Ni3AgCu2Bi2 (Pmm2, No. 25)
functional: revPBE
volume per atom: 16.5 Å3/atom

Pb2ZrTiO6 (P4/mmm)
functional: GGA-PBEsol
remark: doubtful
electron band mass: 0.75 m_0